First-principles data

Compound	System	Theory	Remark	Smallest bond length d(C–F) [Å]	Largest bonded C–F distance [Å]	Carbon–carbon bond length [Å]	z coordinate relative to the highest non-hydrogen atom of the slab without adsorbate [Å]
clean MgO(100) surface	C atom (in C5HF6O2; bonded to 3 F and C; one of 2 alike) of reacted hexafluoroacetylacetone (enol) (split into C5HF6O2 (on Mg) and H (on O)), at a coverage of 0.71/nm²	r²SCAN+rVV10	other products may be lower	1.34	1.36	1.55	2.9